First-principles data

encounter complex in the gas-phase protolytic reaction of WCl2F3 with HF yielding WClF4 and HCl, doublet by PBE0-D3(BJ)//ωB97X-D3(BJ) (remark: not checked against measurements; strong spin-orbit coupling is left out) → enthalpy at 298 K relative to the separated reactants -40.6 kJ/mol
V_O with added S near the a-La2O3/a-SiO2 interface, 0.5 Å into the amorphous La2O3 from interface 1 by HSE06 (remark: one site in one model) → net spin moment (charge state +2) 0.00 μB, length of the S atom's shortest bond, to O (charge state +2) 1.638 Å, intrinsic atomic orbital (IAO) charge of the S atom (charge state +2) 0.22 e
CH2CHCHC(ads) → CHCHCHC(ads) + H(ads) on Al/Cu-terminated θ-CuAl2(101) by RPBE//rev-vdW-DF2 (remark: not checked against measurements; the surface itself rearranges) → reaction energy (each species adsorbed separately) 0.37 eV
reactant complex of the gas-phase abstraction Pt(CH3)2(cod) + NH2 → Pt(cyclo[CH2CH2CHCHCH2CHCHCH])(CH3)2 + NH3, doublet; cod: 1,5-cyclooctadiene by ωB97M-V//ωB97X-D3(BJ) (remark: not checked against measurements) → enthalpy at 298 K relative to the separated reactants -34.0 kJ/mol
CoSi (No. 198), self-supporting film (orientation (111), thickness 0.76 nm), 12 atomic layers, unlike faces with the top one Co-terminated and cut 0.71 Å above the next Si layer, with 3 Cl atoms/nm² adsorbed in an ordered layer on the top face by RPBE on rescaled r2SCAN geometries (remark: not checked against measurements) → adsorption energy per Cl atom (against ½ Cl2, negative if bound, without zero-point energy) -1.51 eV
surface step CH2CH* + O* → C2H2* + OH* on the (100) face of rhodium by harmonic transition-state theory on r2SCAN+rVV10//rev-vdW-DF2 (remark: the same calculation in rev-vdW-DF2 missed its lab check on barriers; a lower path, on which other bonds change too, may exist) → log10 of the forward rate constant in s⁻¹ (200 °C, per site at unit coverages) 0.4, log10 of the forward rate constant in s⁻¹ (300 °C, per site at unit coverages) 2.6, log10 of the forward rate constant in s⁻¹ (400 °C, per site at unit coverages) 4.2, log10 of the backward rate constant in s⁻¹ (300 °C, per site at unit coverages) -2.4
substitutional As on the Ga site in freestanding GaS monolayer by r2SCAN+rVV10 → most stable charge with Fermi level in mid gap 0.00 e
Li+B co-substituted ZnO in the zinc blende structure (cation site fractions: Li 25%, B 25%), stress-free, one quasi-random Zn24Li12B12O48 cell by r2SCAN (remark: the same calculation in HSE06 missed its lab check) → computed band gap (counting any defect levels) 2.0 eV